1. InSb with a Dy₀.₇Zr₀.₃O₁.₄₁N₀.₁₆ overlayer: DFT (r2SCAN) (remark: a learned potential made the glass; this method failed its lab check) insulator density 7.318 g/cm³, insulator's optical permittivity 4.230